DFT results

Formula  Space group  Method  Remark  Energy relative to the composition-weighted average of ZnSiAs₂ and CdSiAs₂ in their I-42d forms [meV per atom]
monoclinic ZnCd₃Si₄As₈  C2  DFT-HSE06  -  8.359
monoclinic Zn₃CdSi₄As₈  C2  MS1  doubtful: it includes the strain energy of another functional's geometry  8.869